Simulation summary

r²SCAN+rVV10 with HSE06 band edges gives the point defect H_i in MgCd2ZnTe4 [#82] (growth conditions most conducive to defect formation) a defect formation energy at mid-gap of 2.02 eV.